Computed values

With HSE06 on r2SCAN geometries, we obtain for an O atom (bonded to 3 Ga; 3.07 Å from the defect) at an O vacancy (charge +2; the missing O was bonded to 3 Ga; nearest metals Ga at 2.2 Å, Ga at 2.3 Å, Ga at 2.7 Å, Ga at 3.3 Å and Ga at 3.8 Å) in Ga2O3 in the amorphous state (remark: such values missed their lab check; a learned potential made the glass) an oxygen-17 quadrupolar coupling C_Q of 6.35 MHz.
With DFT-r2SCAN, we obtain for F on O's site next to Si on Hf's site in HfZrO4 (Pc) (polar orthorhombic phase, Hf and Zr in alternate (001) planes, charge +1, on the O site with 2 Hf at 2.04 to 2.13 Å and 1 Zr at 2.17 Å, atom: Si with 4 O at 1.62 to 1.71 Å and 1 Zr at 2.93 Å, part of the defect) a Si Bader charge q (ground state) of 3.17 e.
Calculations on MoOCl4 adsorbed on α-cristobalite SiO2(101) with 4.9 × 10¹⁴ single silanols per cm² (coverage 0.61 × 10¹⁴ cm⁻², molecular state) with r2SCAN+rVV10 (remark: this method missed its lab check) yield a ΔE_ads (negative means binding) of -0.94 eV.
Calculations on the reaction Ti(CH3C(CH3)O)* → Ti* + CH3C(CH3)O* on N/Ti-terminated TiN(100) with optB88-vdW//rev-vdW-DF2 (remark: the same calculation in rev-vdW-DF2 missed its lab check) yield an activation energy from the adsorbed reactant of 1.77 eV.
Calculations on Y substituting for Hf in an orthorhombic Hf0.5Zr0.5O2 capacitor with TiN(111) electrodes and 5.6 additional O atoms per nm² (2.9 Å from the electrode surface plane at interface 1, coordinated by 7 O, 6.3×10¹³ cm⁻²) with DFT-r2SCAN (remark: one site in one model; not checked against measurements) yield a formation energy at the electrode's Fermi level (against hcp Y and hcp Hf) of -1.68 eV.
Calculations on CCHCCHCHO(ads) → CCHCCHCO(ads) + H(ads) on the Ru(0001) surface with harmonic transition-state theory on r2SCAN+rVV10//rev-vdW-DF2 (remark: the same calculation in rev-vdW-DF2 missed its lab check on barriers) yield a lg(k_fwd/s⁻¹) at 200 °C of 12.7, a lg(k_fwd/s⁻¹) at 300 °C of 12.7, a lg(k_fwd/s⁻¹) at 400 °C of 12.8 and a log10 of the reverse rate coefficient in s⁻¹ per surface site at 300 °C, for unit coverages of the reacting species of 8.3.
With optB88-vdW//r2SCAN+rVV10, we obtain for isopropoxodimethylaluminium adsorbed on a full inhibitor layer of butanethiol (bound by BuSH → C4H9* + S* + ½ H2; 2.7 per nm²), less one molecule per cell, on bare W(110) (1.48 nm² cell) (remark: not checked against measurements) a molecular adsorption energy (negative if bound) of -2.15 eV.
With detailed balance with unit sticking on rev-vdW-DF2, we obtain for surface-bound SiF2 on PtSi (011) in the b < a < c axis setting, Si-terminated (remark: this method missed its lab check on binding energies) a log10(k_d/s⁻¹) for desorption at 200 °C of -2.4, a log10(k_d/s⁻¹) for desorption at 300 °C of 0.9 and a log10(k_d/s⁻¹) for desorption at 400 °C of 3.3.
With RPBE//rev-vdW-DF2, we obtain for the decomposition of MoONCl* to MoOCl* + N* on the Mo/N-terminated (001) surface of β-Mo2N (remark: this method puts whole depositions too far uphill) a ΔE_rxn (species adsorbed separately) of -0.01 eV.
Calculations on LuAlB4 (Cmmm) (r2SCAN structure, axes c < a < b) with r2SCAN+SOC yield a Sharvin conductance per unit area through the (001) plane of 0.492 ×10¹⁵ S/m², a Sharvin conductance per unit area through the (100) plane of 0.266 ×10¹⁵ S/m², a Sharvin conductance per unit area through the (010) plane of 0.221 ×10¹⁵ S/m², a Sharvin conductance per unit area through the (110) plane of 0.265 ×10¹⁵ S/m², a Sharvin conductance per unit area through the (101) plane of 0.459 ×10¹⁵ S/m² and a Sharvin conductance per unit area through the (011) plane of 0.468 ×10¹⁵ S/m².
With DFT-r2SCAN, we obtain for H at an interstitial site in amorphous In-Ga-Zn oxide (In:Ga:Zn = 5:1:3 at. ratio) (-1 charge state, H–Zn and H–In bond lengths 1.68 and 1.94 Å, shortest H···O distance 2.27 Å) (remark: a learned potential made the glass; this method's wavenumbers just missed their lab check) an ω_max of H (harmonic) of 1323 cm⁻¹ and a Bader net charge on hydrogen of -0.42 e.
Calculations on a single N vacancy at a mixed ⟨c+a⟩ TD in aluminum nitride (P63mc, hexagonal) (Burgers vector b = 1/3⟨11-23⟩, ξ ∥ [0001], glide plane (1-100), most stable core structure found, defect spacing of 10.0 Å along the dislocation line) with HSE06 on r2SCAN geometries (remark: the same calculation in r2SCAN missed its lab check in Si; may not be converged with the cell's size) yield an E_b to the dislocation (E_b > 0 attractive), E_F − E_VBM = 1.35 eV of 3.92 eV and an E_b to the dislocation (E_b > 0 attractive), E_F − E_VBM = 4.15 eV of 4.32 eV.
With r2SCAN+rVV10 on r2SCAN geometries, we obtain for cleavage fracture on (311) planes in magnesium oxide (Fm-3m, cubic) (fracture surfaces ending in O and Mg layers respectively, originally 0.63 Å apart) (remark: not checked against measurements; may depend on the slab's thickness) an ideal work of separation to form two surfaces relaxed with (1×1) periodicity of 7.54 J/m² and a sum of the unrelaxed surface energies of the two cleavage faces (γ_1 + γ_2) of 8.33 J/m².
Calculations on Cl atom transfer from adsorbed AlH3Cl to the Al-terminated θ-CuAl2(001) surface, leaving AlH3* with harmonic transition-state theory on optB88-vdW//rev-vdW-DF2 (remark: the same calculation in rev-vdW-DF2 missed its lab check on barriers) yield a lg(k_fwd/s⁻¹) at 200 °C of 9.9, a lg(k_fwd/s⁻¹) at 300 °C of 10.5, a lg(k_fwd/s⁻¹) at 400 °C of 11.0 and a log10 of the reverse rate coefficient in s⁻¹ per surface site at 300 °C, for unit coverages of the reacting species of 10.4.
With rev-vdW-DF2, we obtain for the MoO3/Mo(110) adsorption system (remark: some starts fell apart, so it may be short-lived) a shortest Mo-Mo bond length at the adsorbate/surface interface of 2.50 angstrom, a shortest O-Mo distance (adsorbate O, surface Mo) of 2.10 angstrom and a d_max(Mo-O) within the adsorbate of 2.19 angstrom.
Calculations on a +2 charged peroxide defect (self-trapped holes) in amorphous indium gallium zinc oxide (In:Ga:Zn = 3:2:1) (within a few Å of an O site at E_V, initially d(O–Zn) = 1.89, 1.95 Å and d(O–In) = 2.00 Å) with HISS (remark: a learned potential made the glass; not checked against measurements, and a related check on crystals missed; one site in one model) yield a (0/+2) charge transition level below the CBM of 2.14 eV and a (0/+2) charge transition level above the VBM of 1.31 eV.
Calculations on a Ti atom (bonded to 1 O at 1.98 Å and 5 N at 2.04 to 2.20 Å; 3.1 Å from the defect's centre; in the electrode's outer plane) at C on O's site (0.8 Å outside the electrode's outer plane) in a stack of metal-insulator-metal stack of monoclinic (010) ZrO2 with (001) TiN electrodes and an additional oxygen dose of 5.5 × 10¹⁴ atoms/cm² with PBEsol ΔSCF on r2SCAN geometries (remark: atoms' shifts narrowly missed their lab check; one small model of the interface; includes a wider rearrangement of the stack; atoms move off their sites) yield a Ti 2p BE shift vs. the same atom without the defect of -0.61 eV, a Ti 2p binding-energy shift excluding final-state screening, vs. the same atom with no defect of -0.61 eV and a final-state component of the Ti 2p CLS vs. the same atom in the defect-free cell of 0.00 eV.
Calculations on Mg in an interstitial position in paratellurite (tellurium dioxide) with DFT-r2SCAN (remark: this charge state isn't settled) yield a shortest Mg–O bond length, q = +2 of 1.93 angstrom and a shortest Mg–O bond length, q = -2 of 1.92 angstrom.
With optB88-vdW//rev-vdW-DF2, we obtain for the reaction Rh(C2H4)2Cp(g) + 5/2 CH3OH(g) → Rh(s) + 2 C2H4(g) + 5/2 HCHO(g) + 5/2 C2H2(g) + 5/2 H2(g) (remark: this method missed its lab check, putting depositions too far uphill) a ΔE_elec of reaction of 8.13 eV, a Gibbs free energy change at 200 °C for gaseous reactants and products each at 1 bar of 2.94 eV, a Gibbs free energy change at 300 °C for gaseous reactants and products each at 1 bar of 2.06 eV and a Gibbs free energy change at 400 °C for gaseous reactants and products each at 1 bar of 1.18 eV.
Calculations on an O atom (bonded to 3 In at 2.06 to 2.09 Å) (the higher in coupling of 2 such) in amorphous multicomponent oxide with In, Ga and Zn cations in a mole ratio of 4:1:1 (pristine structure from quench run 1) with r2SCAN with semicore states (remark: such values missed their lab check; a learned potential made the glass) yield an oxygen-17 quadrupolar coupling C_Q of 5.47 MHz.
Calculations on the aqueous-phase hydrolysis of the Si-O linkage by water in the Si(OH)F2-OSiH3 cluster representing SiO2 (associative reaction in pure water with 3 more waters included explicitly) with ωB97M-V/C-PCM//B3LYP-D4 (remark: this method missed its lab check) yield an effective activation Gibbs energy at 25 °C (maximum rise above the lowest preceding minimum, reactants included) of 45.1 kJ mol⁻¹ and a log10 of the per-bond transition state theory rate in s⁻¹ at 25 °C in pure H2O of 4.9.
Calculations on the reaction CCHCHC(C)CHC* → CCHCHCCHC* + C* on Ir(111) with rev-vdW-DF2 (remark: this method missed its lab check; the saddle is mainly another motion than the bond's breaking) yield an activation energy from the adsorbed reactant of 1.46 eV.
Calculations on a Mg atom occupying an Al lattice site in Ru2Al3 intermetallic (I4/mmm, tetragonal) (4e sublattice of Al) with DFT-r2SCAN (remark: not checked against measurements) yield an E_f − E_f,min for Mg sites, Ru-rich limit bounded by zero native defect formation energy of 0.00 eV, an E_f − E_f,min for Mg sites, Al-rich limit bounded by zero native defect formation energy of 0.93 eV and a relative formation energy of Mg (most stable site = 0) at chemical potentials midway between the two limits of 0.00 eV.
With DFT-r2SCAN, we obtain for oxygen-vacancy–nitrogen complex near the interface of an amorphous Al2O3 film on amorphous InGaZn4O7 (depth in a-Al2O3 = 0.7 Å, relative to interface 1) (remark: one site in one model; includes a wider rearrangement of the stack; a lower structure may be missing; not checked against measurements) a ΔE_pass relative to N2 molecules, E_F at mid-gap of a-InGaZn4O7 (negative = exothermic) of 2.24 eV and a defect passivation energy using NH3 precursor, 3/2 H2 released, mid-gap Fermi level of amorphous InGaZn4O7 (negative = energy released) of 3.23 eV.
With scalar-relativistic CCSD(T), we obtain for the krypton–antimony neutral-atom pair in isolation (lowest electronic state found, relative to the separated-atom limit) (remark: not checked against measurements) an interaction energy ΔE_int at 0.4 Å of 5186.1 eV, an interaction energy ΔE_int at 0.45 Å of 3663.6 eV, an interaction energy ΔE_int at 0.5 Å of 2674.5 eV, an interaction energy ΔE_int at 0.6 Å of 1539.5 eV, an interaction energy ΔE_int at 0.7 Å of 934.3 eV and an interaction energy ΔE_int at 0.8 Å of 570.4 eV.
Calculations on aqueous [RuF3(OH)2(H2O)]²⁻ (octahedral, doublet) with B3LYP-D4/C-PCM with 12 explicit outer waters yield a ⟨d(Ru–F)⟩ of 2.061 angstrom, an average Ru–OH bond length of 1.999 angstrom, a mean bond length ⟨Ru–O_w⟩ of 2.121 angstrom, a H-bond count with outer waters (solute as donor) of 3 and a n_HB accepted from outer-shell waters of 9.
Calculations on B11 TiAu (P4/nmm) (r2SCAN structure) with r2SCAN+SOC yield an average Fermi velocity of 4.61 ×10⁵ m/s.
Calculations on the etch step SOCl2(g) → Cl (on 1 Hf) + SOCl (on 1 Hf and 1 O) (SOCl2 breaking its S-Cl bond) on adsorbate-free amorphous HfO2 (1.19 nm² surface cell) with ωB97M-V//r2SCAN+rVV10 (remark: not checked against measurements; one patch of a glass that a learned potential made) yield a reactant adsorption energy before reaction (negative means binding) of -1.44 eV and a product energy with respect to the separated reactants of -3.16 eV.
With PBE0-D3(BJ)/SMD//B3LYP-D4, we obtain for the aqueous cleavage of the Hf-O bond of Hf(OH)3-OTi(OH)3 (a cluster model of doped or mixed HfO2) by water (3 extra explicit H2O, pure water, hydrolysis reaction) (remark: this method missed its lab check; the metal has fewer neighbors than in many solids, so may react far more easily than its film; the metal may hold too few waters; ωB97M-V's barriers on metals are below measured ones; forms with a further bridge, which can be much lower, were left out) an effective activation Gibbs energy at 25 °C (maximum rise above the lowest preceding minimum, reactants included) of 66.9 kJ mol⁻¹ and a log10 of the per-bond transition state theory rate in s⁻¹ at 25 °C in pure H2O of 1.1.
With PBE0-D3(BJ), we obtain for the gas-phase reaction MgCpMe → MgCp + Me (remark: not checked against measurements) a BDE_298 of 258.6 kJ mol⁻¹ and a reaction entropy at a temperature of 298 K and a pressure of 1 bar of 144 J/(mol K).
Calculations on nickel monoaluminide (Pm-3m, cubic) (strained along the (100) plane normal, no lateral cell relaxation) with DFT-PBEsol (remark: past the first instability in r2SCAN) yield a true stress at 21% elongation of 24.8 GPa, a true stress at 24% elongation of 26.5 GPa, a true stress at 27% elongation of 27.9 GPa, a true stress at 30% elongation of 29.2 GPa, a true stress at 33% elongation of 30.2 GPa and a true stress at 36% elongation of 31.0 GPa.
With r2SCAN+rVV10, we obtain for an anatase TiO2 supercell of 8 formula units with 1 Y substituting for Ti and 1 F for O (stress-free Cm structure, most stable atomic arrangement found) (remark: not checked against measurements; functionals give different space groups) an ECoN(Y) of 5.7, a maximum displacement of yttrium atoms from their ideal sites of 0.04 angstrom, a maximum displacement of oxygen atoms from their ideal sites of 0.43 angstrom and a maximum displacement of fluorine atoms from their ideal sites of 0.68 angstrom.